Simulation summary

compound	system	functional	remark	electronic energy of the fourth transition state relative to the separated reactants (Ge-O forms and O-O breaks) [kJ/mol]
the aqueous oxidation of the Ge-Sn bond of GeF3-SnH3 (a cluster model of GeSn) by H2O2	3 further explicit waters, etchant at 1 mol/L, multistep oxidation	ωB97M-V/SMD//B3LYP-D4	this method missed its lab check	50.2